We ran DFT (r2SCAN) on Y3IrTe2 (space group P-3m1) and found that its bulk modulus is 56 GPa.